| Formula | Space group | System | Functional | Volume [Å³/atom] |
|---|---|---|---|---|
| Hf2S6Se4Sn3 | No. 156 | external pressure of 1 GPa | PET-MAD-S 1.6+D3(BJ) (machine-learned potential) | 23.2 |